DFT results

hydroxylated monoclinic HfO2(-111), with 2.3 terminal OH and 2.3 bridging OH per nm², reaction Ru(tmm)(CO)3 → RuC7H6O3* (in which the surface's O-H bond parts; Ru(tmm)(CO)3 = tricarbonyl(trimethylenemethane)ruthenium) at a full inhibitor layer of (dimethylamino)trimethylsilane (bound by SiMe3(NMe2) + H* → SiC3H9* + C2H7N; 3.1 per nm²), less one molecule per cell,, 1.31 nm² cell by ωB97M-V//r2SCAN+rVV10 (remark: not checked against measurements; the reference layer relaxed to a lower form) => ETS relative to the separated reactants 0.33 eV, reaction barrier from the adsorbed state 1.04 eV, ΔE‡ shift of the TS level by the inhibitor (inhibited − uninhibited, best site on each) 0.43 eV, adsorbed-product state energy with respect to the isolated reactants -0.57 eV
amorphous SiO₂ with 4.1×10¹⁴ OH/cm², tricarbonyl(trimethylenemethane)ruthenium adsorbed on a full inhibitor layer of benzoic acid (bound by PhCOOH + OH* → C7H5O2* + H2O; 3.4 per nm²), less one molecule per cell,, 1.45 nm² cell, gas at 10 Pa by transition-state theory on optB88-vdW//r2SCAN+rVV10 (remark: not checked against measurements; one patch of a glass that a learned potential made; the slab has a lower form; with estimated vibrations) => log10(equilibrium coverage) of the molecularly adsorbed species at 250 °C, as a fraction of sites and with reactions neglected -4.1
clean Ru(0001), reaction [C5H14NSi]* + RuCpEt(CO)2 → Et* + [C5H14NSi]Ru(C5H5)(CO)2* (RuCpEt(CO)2 = dicarbonyl(cyclopentadienyl)(ethyl)ruthenium) at a full inhibitor layer of (dimethylamino)trimethylsilane (bound by SiMe3(NMe2) → SiC5H14N* + ½ H2; 1.9 per nm²), 1.57 nm² cell, gas at 10 Pa by transition-state theory on rev-vdW-DF2//r2SCAN+rVV10 (remark: not checked against measurements; from a constrained structure, not a true saddle; the final products' energy is unknown; with estimated vibrations) => log10 of net reaction events per site per second at 150 °C, disregarding competing reactions -38.1, log10 of net reaction events per site per second at 250 °C, disregarding competing reactions -31.4, log10 of net reaction events per site per second at 350 °C, disregarding competing reactions -26.8
pristine (100) surface of TiN, reaction ZrCl4 → ZrCl3* + Cl* at a full inhibitor layer of aniline (bound by aniline → C6H6N* + ½ H2; 4.5 per nm²), less one molecule per cell,, 1.78 nm² cell by optB88-vdW//r2SCAN+rVV10 (remark: not checked against measurements; its electronic state is in doubt) => adsorbed-product state energy with respect to the isolated reactants -1.17 eV
clean W(110), reaction Hf(NMe2)4 → C8H23HfN4* + H* (by C-H scission; Hf(NMe2)4 = tetrakis(dimethylamido)hafnium) at a full inhibitor layer of pinacolborane (bound by HBpin → BC6H12O2* + ½ H2; 2.7 per nm²), less one molecule per cell,, 1.48 nm² cell by r2SCAN+rVV10 => C–H distance between the reacting atoms in the transition state 1.53 angstrom, H–W distance between the reacting atoms in the transition state 1.87 angstrom, C–W distance between the reacting atoms in the transition state 2.30 angstrom
(2×1) oxygen-covered Mo(110) surface (½ ML in threefold sites), reaction RuCp2 → Ru(C5H5)* + C5H5* (RuCp2 = bis(cyclopentadienyl)ruthenium), 1.12 nm² cell, gas at 10 Pa by transition-state theory on optB88-vdW//r2SCAN+rVV10 (remark: r2SCAN+rVV10 missed its lab check on sticking probabilities; a higher saddle may lie on the way; with estimated vibrations) => log10[k(250 °C)/s⁻¹] for the adsorbed precursor state reacting 2.3
bare Cu(111), reaction [C4H9S]* + RuCpEt(CO)2 → Et* + [C4H9S]Ru(C5H5)(CO)2 (RuCpEt(CO)2 = dicarbonyl(cyclopentadienyl)(ethyl)ruthenium) at a full inhibitor layer of butanethiol (bound by BuSH → C4H9S* + ½ H2; 6.1 per nm²), less one molecule per cell,, 1.48 nm² cell, gas at 10 Pa by transition-state theory on optB88-vdW//r2SCAN+rVV10 (remark: not checked against measurements; from a constrained structure, not a true saddle; the final products' energy is unknown; with estimated vibrations) => log10 of net reaction events per site per second at 150 °C, disregarding competing reactions -47.0, log10 of net reaction events per site per second at 250 °C, disregarding competing reactions -38.3, log10 of net reaction events per site per second at 350 °C, disregarding competing reactions -32.5